DFT results

With HSE06 on r2SCAN geometries, we obtain for an In atom (neighbours O at 2.03, 2.09, 2.20, 2.24 and 2.34 Å; nearest metal Zn at 2.88 Å; 2.65 Å from the defect) at interstitial H (charge +1; as a hydroxyl; nearest metals Zn at 2.5 Å, Zn at 2.6 Å, In at 2.7 Å, Zn at 2.9 Å and Zn at 3.0 Å) in a-InGaZnO4 obtained at a quenching rate of 3 K ps⁻¹ (remark: such values missed their lab check, which had only other elements; a learned potential made the glass) a ¹¹⁵In quadrupolar coupling constant C_Q of -339 MHz and an electric field gradient asymmetry parameter of 0.18.